DFT results

1. A15 PdV3 [Pm-3n, No. 223]: PBEsol+DMFT computed bandgap 0.0 eV; vs observed: band gap 0 eV (A15, a metal, no gap)
2. chalcopyrite copper aluminum sulfide: hybrid DFT (HSE06) computed bandgap 3.2 eV; vs observed: band gap 3.4 eV